Calculated properties

## zinc- and hafnium-codoped wurtzite AlN, with 8.33% and 8.33% of cation sites occupied, respectively, uniform switching path through layered-hexagonal, (0001) film, ε_biax = -2%, one quasirandom Al40Zn4Hf4N48 cell
r²SCAN+rVV10 results
volume per cation site (TS): 19.37 Å^3
axial ratio c/a at the transition state: 1.504
theoretical electronic band gap (at the transition state): 2.56 eV

## H-terminated Ge(111) (one H per surface Ge atom), etch step (*Ge)GeH2Cl + HF(g) + H2O(g) → *GeH + GeH2ClF(g) + H2O(g) (HF breaking the last Ge-Ge back bond, with H2O as the proton's relay), 1.25 nm² surface cell
RPBE//r²SCAN+rVV10 results
remark: r2SCAN+rVV10 missed its lab check on barriers; a barrierless path may exist
E(TS) − E(adsorbed reactants): 1.55 eV
ETS (relative to separated reactants): 1.17 eV
reverse activation barrier with respect to the adsorbed final state: 1.24 eV

## gaseous SiCl(OMe)2, name: chlorodimethoxosilicon
G0W0@ωB97X-D3(BJ)//ωB97X-D3(BJ) results
remark: not checked against measurements
binding energy of the occupied level numbered 7 from the HOMO, degenerate sets counted once: 12.5 eV
binding energy of the occupied level numbered 8 from the HOMO, degenerate sets counted once: 13.0 eV
binding energy of the occupied level numbered 9 from the HOMO, degenerate sets counted once: 14.6 eV
binding energy of the occupied level numbered 10 from the HOMO, degenerate sets counted once: 14.9 eV
binding energy of the occupied level numbered 11 from the HOMO, degenerate sets counted once: 15.4 eV
binding energy of the occupied level numbered 12 from the HOMO, degenerate sets counted once: 16.1 eV

## Ge4Se3S (P-1), Li_Ge center, ordered-alloy host, defect on the 2i Wyckoff position with 1 S and 2 Se neighbours (mean distance 2.53 Å), growth extreme that favours the defect, μ_Li − μ_Li(elemental) = -2.18 eV, μ_Ge − μ_Ge(elemental) = 0 eV
r²SCAN+rVV10 with HSE06 band edges results
remark: not checked against measurements
ΔEf(q = -1) with the Fermi energy at the VBM: 1.06 eV
formation energy with the Fermi level at midgap: 0.34 eV

## ferroelectric orthorhombic HfO2, Ta_Hf center, charge 0, spin 1/2, about C1 symmetry, nucleus: O with 3 Hf at 2.03 to 2.14 Å, 3.47 Å from the atom with the most spin
PBEsol on HSE06 geometries results
remark: the electron may be partly the host's own
isotropic ¹⁷O HFCC: -8.04 MHz
electron–nuclear dipolar coupling constant T for ¹⁷O (A∥ = A_iso + 2T): -0.96 MHz
CQ(¹⁷O): 1.54 MHz
Voronoi atomic spin population ρ: 0.013 electrons

## a-InGaO (In:Ga = 3:1), O atom (bonded to 2 In and 1 Ga; 3.99 Å from the defect) at interstitial H (charge -1; as a hydroxyl; nearest metals In at 2.5 Å, Ga at 2.7 Å, In at 2.8 Å, In at 2.8 Å and In at 3.1 Å)
HSE06 on r²SCAN geometries results
remark: such values missed their lab check; a learned potential made the glass; metals trap two of the electrons, and in HSE06 such forms are almost never as stable as charge +1
oxygen-17 quadrupolar coupling C_Q: 4.63 MHz

## bare TiN(100), F atom (bonded to C; one of 6 alike) of intact adsorbed hexafluoroacetylacetone (enol), coverage 0.86 per nm²
r²SCAN ΔSCF on r²SCAN+rVV10 geometries results
remark: not checked against measurements; at best metastable, as a reacted form is lower
core-level F 1s binding-energy shift (relative to F bonded to C in gaseous Hhfac, a mean over 6 such atoms, after adding the adsorbate-free surface's work function): -3.64 eV
initial-state part of the F 1s shift (relative to F bonded to C in gaseous Hhfac, a mean over 6 such atoms, after adding the adsorbate-free surface's work function): -1.74 eV
final-state (screening) part of the F 1s shift (relative to F bonded to C in gaseous Hhfac, a mean over 6 such atoms, after adding the adsorbate-free surface's work function): -1.90 eV

## bare NiSi (010) substrate (Pnma axes, b < a, c), N atom (bonded to 2 C and Hf) of intact adsorbed HfCp(NMe2)3, coverage 0.44 × 10¹⁴ cm⁻²
r²SCAN+rVV10 results
remark: the thin slab distorts; the surface is metastable, as it has a lower form
nitrogen–carbon bond length: 1.45 Å
nitrogen–hafnium bond length: 2.03 Å
vertical distance above the highest heavy atom of the adsorbate-free surface: 3.0 Å

## Ir (Fm-3m), Y diffusing by the vacancy mechanism, substitutional on the Ir site, paired with V_Ir
r2SCAN results
Bader charge of Y in the lowest-energy configuration: 1.67 e
μ(Y) in the lowest-energy state: 0 μB
defect relaxation volume in the ground state: 3.2 Å^3
d_min(Y-Ir) in the lowest-energy configuration: 2.71 Å

## Ga/Ru(10-10) (single adatom)
PBEsol results
minimum adatom–Ru distance in the ground-state adsorption geometry: 2.56 Å
height above the topmost atom of the clean surface at the most stable adsorption site: 1.49 Å
QTAIM (Bader) charge at the minimum-energy site: 0.26 e
unsigned Hirshfeld spin moment of the adatom in its ground-state adsorption site: 0.00 μB

## low-density non-crystalline InGaZnO4 (mass density 5.53 g/cm³), O atom (bonded to 2 Ga and 1 Zn; 2.73 Å from the defect) at interstitial H (charge -1; as H on metal; nearest metals Ga at 1.5 Å, Ga at 2.7 Å, Ga at 2.8 Å, Ga at 3.2 Å and Zn at 3.3 Å)
r2SCAN results
remark: such values missed their lab check; a learned potential made the glass; usually not the lowest form at this charge; includes a lasting rearrangement of the glass
oxygen-17 quadrupolar coupling C_Q: 4.18 MHz
electric field gradient asymmetry parameter: 0.54

## MgZn3Se4 (P-43m), Na on Zn's site, an ordered alloy
DD-RSH-CAM results
nearest-neighbor Na-Se distance (charge state +1): 2.57 Å
Δr(Na) from the lattice site, q = +1: 0.76 Å
nearest-neighbor Na-Se distance (charge state 0): 2.66 Å
Δr(Na) from the lattice site, q = 0: 0.15 Å
nearest-neighbor Na-Se distance (charge state -1): 2.66 Å
Δr(Na) from the lattice site, q = -1: 0.02 Å

## chlorine-terminated (101) surface of α-cristobalite SiO2 with 4.9 Cl atoms/nm², Cl atom (in CH3AlCl; bonded to Al) of reacted AlMe2Cl (split into CH3AlCl2 (with Cl from the slab, on Cl) and CH3 (on Si)), coverage 0.61 × 10¹⁴ cm⁻²
r²SCAN ΔSCF on r²SCAN+rVV10 geometries results
remark: its lab check passed, but had no case like this; other products may be lower
binding energy Eb of the chlorine 2p3/2 level with respect to the vacuum level of the surface without adsorbates (calibrated to one measured line): 204.68 eV

## sandwich of non-crystalline HfO2 between TiN(111) slabs (oxygen content raised by 5.2 atoms per nm²), model's 2 Hf atoms bonded to eight O in the amorphous HfO2 in a stack
PBEsol on r²SCAN geometries results
remark: atoms' shifts narrowly missed their lab check; one small model of the interface; the stack has a lower, rebuilt form; the shift's zero is unsure by a few tenths of an eV; the frozen core made Hf's shifts 21% too large in test molecules
average initial-state Hf 4f chemical shift referenced to the mean peak position in amorphous HfO2 between 3 and 5.5 Å from the metal: 0.15 eV
minimum Hf 4f initial-state CLS with respect to the average line position 3–5.5 Å from the metal in a-HfO2: 0.06 eV
maximum initial-state Hf 4f core-level shift relative to the mean line in amorphous HfO2 3 to 5.5 Å from the metal: 0.24 eV

## P substituting for Ni at the coincidence interface of Si-terminated NiSi2(111) with Si-terminated 3C-SiC(111), one solute atom per 1.13 nm², matched at 9:13 surface cells, rotated by 13.9°, SiC strained by 2.9% and 2.9%
PBEsol results
remark: not checked against measurements; an idealized interface, with no sites tried inside the SiC
segregation energy at the most stable site, relative to a substitutional site in bulk NiSi2 (negative = favorable segregation): -0.83 eV

## an extra C atom in amorphous Ti47N33O20, mean over cells, without zero-point energy
PBEsol on rescaled r²SCAN geometries results
remark: not checked against measurements; an unconverged hop may be higher; the chain of hops may not join up in DFT; for H in metallic glasses such barriers are mostly above the measured ones; a learned potential made the glass
apparent activation energy of permeation per atom, diamond reference: 3.57 eV